First-principles data

We ran LDA on La substituting for Pu in PuFe3B2 [P6/mmm] (25% La) and found that its density of states N(E) averaged over approximately EF ± 0.4 eV is 1.210 states/eV per atom, its DOS spin polarization near EF is 53.69 %, its total spin moment per cell is 7.077 Bohr magnetons and its maximum spin magnetic moment on a single atom is 3.816 Bohr magnetons.
When a neutral vacancy on the phosphorus sublattice in tetragonal BaPd2PAs [I4/mmm] (30-atom supercell) is calculated with r²SCAN, the density of states N(E) averaged over approximately EF ± 0.4 eV is 0.376 states/eV per atom.
We ran PBEsol on a substitutional bismuth impurity at the tellurium site (next to 6 Pb) in rhombohedral PbSnSeTe [R-3m] (1/8 substitution) (remark: doubtful) and found that its substitution energy is 1.2 eV.
We ran SCAN on monoclinic Hf2PtSe4Te2 [Cm] (remark: doubtful: it includes the strain energy of another functional's geometry) and found that its ΔHf is -0.9 eV per atom.
When monoclinic Ca2Ag3AuSi2S8 [P2] is calculated with r²SCAN, the mean interatomic distance between gold and its 2 nearest neighbouring atoms is 2.332 Å and the mean interatomic distance between silver and its 2 nearest neighbouring atoms is 2.514 Å.
When a neutral vacancy on the mercury sublattice (site 1 of 2) in trigonal MgHg2Zn5S8 [P3m1] (48-atom supercell, elemental reference states) is calculated with LDA (remark: doubtful: it includes the strain energy of another functional's geometry), the defect formation energy is 2.5 eV.
We ran PBEsol on the (10-10) surface plane of hexagonal Y3PdAl5 [P-62m] (slab thickness = 12.1 Å) and found that its density of states N(E) averaged over approximately EF ± 0.2 eV is 0.698 states/eV per atom.
We ran HSE06 on neutral antisite nitrogen on the phosphorus sublattice in monoclinic In3N2P [Cc] (36-atom supercell, elemental reference states) (remark: doubtful: it includes the strain energy of another functional's geometry) and found that its defect formation energy is 1.0 eV.
When tetragonal RuCoNi2Al4 [P4/mmm] is calculated with LDA, the density of states N(E) averaged over approximately EF ± 0.4 eV is 0.445 states/eV per atom and the maximum spin magnetic moment on a single atom is 0.001 Bohr magnetons.
When the (11-20) surface plane of trigonal CdZn2Se2Te [P3m1] (slab thickness = 8.4 Å) is calculated with PBEsol, the surface energy γ is 0.3 J m⁻².
When the (101) surface plane of tetragonal CaAu4Ag2 [I4/mmm] (slab thickness = 12.8 Å) is calculated with r2SCAN-L, the density of states N(E) averaged over approximately EF ± 0.2 eV is 0.305 states/eV per atom.
When hexagonal MgIn2P2 [P63/mmc] is calculated with r²SCAN, the density of states N(E) averaged over approximately EF ± 0.4 eV is 0.043 states/eV per atom.